Calculated properties

Task: estimate the HSE12s result for a neutral Hf-on-Fe antisite in HfFe4Pd (space group F-43m) (24-atom cell).
Answer: density of electronic states g(E) within roughly 0.4 eV on either side of the Fermi level 0.374 states/eV per atom, spin polarization ratio near the Fermi energy -26.93 %, total magnetic moment per cell 43.37 μB and highest spin magnetic moment among all atomic sites 3.375 μB

Q: What does r2SCAN give for the neutral Ca(i) defect in Ca2 Mg5 Y1 (space group I4/mmm, No. 139) (32-atom cell)?
A: The maximum change in position of a host atom is 3.047 angstrom.

Q: What does r2SCAN give for an Al1 Ga4 Sb5(100) slab (space group I-4m2, No. 119) (8.7 Å film)?
A: The calculated Eg is 0.81 eV.
As measured, Al0.2Ga0.8Sb (alloy, F-43m) has a band gap of 0.94 eV (300 K, cast ingot, p-type 8.6e17 to 2.8e18 cm-3, optical).

Q: What does PBEsol give for La2 O2 S1 Se1 (space group Cmc21, No. 36)?
A: The crystal density is 5.962 g/cc, the average nearest-neighbor distance is 2.327 angstrom, the a is 13.32 angstrom, the b lattice parameter is 5.936 angstrom, the lattice parameter c is 5.927 angstrom and the mean nearest-neighbour (NN) separation for sulfur is 2.263 angstrom.

Task: estimate the HSE06 result for Bi1 Ga1 O3 (space group Pcca, No. 54).
Answer: calculated Eg 3.15 eV

Task: estimate the r2SCAN result for Bi6 I12 Pb1 Pt1 (space group R-3, No. 148).
Answer: calculated largest spacing between adjacent energy levels near the Fermi level 1.439 eV and calculated energy of the lowest unoccupied state relative to the highest occupied state 1.439 eV

Q: What does HSE06+D3(BJ) give for an atomically thin sheet of Cl4 Na1 O1 Os1 (space group C2/m, No. 12) (1 layer)?
A: The calculated Eg is 0.00 eV.

Task: estimate the LDA result for a sheet of Mo2S2SeTe (space group Pm) (2 layers).
Answer: calculated Eg 0.72 eV

Q: What does r2SCAN give for Ag2 Cd1 Si1 Te4 (space group I-42m, No. 121)?
A: The formation enthalpy is -0.22 eV per atom.

Q: What does PBEsol give for O4 Se1 Te1 (space group C2221, No. 20)?
A: The G_VRH is 20.44 GPa, the Hill Young's modulus EH is 51.65 GPa, the highest zone-center phonon frequency of the computed cell is 773.9 cm^-1, the Poisson's ratio (Voigt–Reuss–Hill average) is 0.263, the isotropic aggregate VP is 3.448 km s⁻¹ and the speed of sound (shear waves, polycrystal) is 1.955 km s⁻¹.

Task: estimate the N12 result for the neutral v(Ir) defect in Ir1 Rh1 Ta1 (space group P63/mmc, No. 194) (36-atom cell, from the pure elements) (remark: doubtful: it includes the strain energy of another functional's geometry).
Answer: E_f 3.04 eV

Q: What does r2SCAN+SOC give for C2 Ge1 In1 Ti4 (space group P-6m2, No. 187)?
A: The density of electronic states g(E) within roughly 0.2 eV on either side of the Fermi level is 0.388 states/eV per atom.

Task: estimate the MN12-SX result for KAlS2 (space group C2/c).
Answer: median of the optical transition energies 7.721 eV

Task: estimate the r2SCAN result for a Co1 Cr1 P2(010) slab (space group Pmc21, No. 26) (11.5 Å film).
Answer: density of electronic states g(E) within roughly 0.2 eV on either side of the Fermi level 0.455 states/eV per atom, spin polarization ratio near the Fermi energy -15.27 % and highest spin magnetic moment among all atomic sites 1.874 μB

Q: What does HSE06 give for Ti8C3P2N3 (space group P-3m1)?
A: The stiffness matrix element C33 is 480.6 GPa, the stiffness matrix element C44 is 205.1 GPa and the Poisson's ratio (Voigt–Reuss–Hill average) is 0.217.

Q: What does OFR2 give for NpAs (space group Fm-3m)?
A: The density of electronic states g(E) within roughly 0.2 eV on either side of the Fermi level is 1.863 states/eV per atom, the average vF is 1.079 10⁵ m/s, the spin polarization ratio near the Fermi energy is 84.92 % and the highest spin magnetic moment among all atomic sites is 3.602 μB.
Experiment gives it an ordered moment of 2.5 μB (NaCl type, for Np).

Q: What does r2SCAN give for a neutral Fe-on-Mn antisite in FeMnAl2 (space group P4/mmm) (32-atom cell, from the pure elements) (remark: doubtful: the cells may be in different spin or electronic states, so their differences needn't come from the stated change)?
A: The E_f is -1.44 eV.

Task: estimate the r2SCAN+rVV10 result for neutral antisite vanadium on the manganese sublattice in a sheet of Mn3 Te8 V1 (36-atom cell, from the pure elements) (remark: doubtful: it includes the strain energy of another functional's geometry).
Answer: E_f -0.24 eV

Q: What does PBEsol give for an Al1 Cu1 Mg2(110) slab (space group P4mm, No. 99) (6.4 Å film)?
A: The specific surface energy is 0.96 J m⁻².

Q: What does r2SCAN give for the neutral v(Rb) defect in Bi1 Mg1 Rb1 (space group P4/nmm, No. 129) (24-atom cell)?
A: The mean radial shift ⟨Δr⟩ of the defect's first neighbours (negative if inward) is -0.025 angstrom and the maximum change in position of a host atom is 0.134 angstrom.

Q: What does r2SCAN give for Hf15Te10Br2 (space group Cm) (middle pair)?
A: The a is 15.16 angstrom, the b lattice parameter is 11.15 angstrom, the lattice parameter c is 10.72 angstrom and the minimum Br–Br separation is 4.341 angstrom.

Task: estimate the r2SCAN result for Mg substituting for Mn in NbVMn2 (space group P4/mmm) (25% Mg).
Answer: a 2.983 angstrom, lattice parameter c 6.199 angstrom, ⟨dNN⟩ (dopant site, 14-fold coordination) 2.820 angstrom and relative change in volume per atom 6.526 %

Task: estimate the BEEF-vdW result for the neutral v(Ti) defect in Ga1 In1 Ti2 (space group P4/mmm, No. 123) (32-atom cell, from the pure elements) (remark: doubtful: it includes the strain energy of another functional's geometry).
Answer: E_f 1.43 eV

Task: estimate the PBEsol result for the neutral v(Zr) defect in O1 Zr2 (space group P-31m, No. 162) (27-atom cell, Zr-rich).
Answer: E_f 3.16 eV

Q: What does HSE06 give for the neutral v(S) defect (site 1 of 2) in Cd8 S3 Se3 Te2 (space group Pm, No. 6) (32-atom cell)?
A: The mean radial shift ⟨Δr⟩ of the defect's first neighbours (negative if inward) is -0.208 angstrom and the maximum change in position of a host atom is 0.576 angstrom.

Task: estimate the PBEsol result for a Ga5 Hf1 Mg2(100) slab (space group I4/mmm, No. 139) (10.0 Å film).
Answer: specific surface energy 1.02 J m⁻²

Q: What does PBEsol give for the neutral v(Ge) defect (site 2 of 3) in Ge3 Si1 (space group Pmc21, No. 26) (32-atom cell) (remark: doubtful: a label or description may not fit the structure that was computed)?
A: The calculated energy of the lowest unoccupied state relative to the highest occupied state is 0.000 eV.

Q: What does r2SCAN give for a neutral Mg-on-Ag antisite (8-fold site) in Mg3Ag4Al (space group R-3m) (32-atom cell, from the pure elements)?
A: The E_f is 0.58 eV.

Task: estimate the HSE06 result for the Zn(Si) defect (site 4 of 4) in 8H-silicon carbide (3.12% Zn) (remark: doubtful).
Answer: calculated largest spacing between adjacent energy levels near the Fermi level 1.292 eV, total magnetic moment per cell 0.500 μB and highest spin magnetic moment among all atomic sites 0.090 μB
In experiments on undoped SiC (8H, P63mc), the band gap is 2.86 eV (indirect, exciton gap).

Q: What does r2SCAN give for a neutral Ga-on-Ba antisite in Ba2Pt4Ga3Sb (space group C222) (30-atom cell, from the pure elements)?
A: The E_f is 3.41 eV.

Q: What does LDA give for Se substituting for Te in a sheet of WTe2 (4.17% Se)?
A: The E_vac − E_CBM is 3.91 eV.

Task: estimate the r2SCAN-L result for the neutral v(Ba) defect in Au1 Ba1 Ga1 (space group P213, No. 198) (24-atom cell).
Answer: density of electronic states g(E) within roughly 0.4 eV on either side of the Fermi level 0.505 states/eV per atom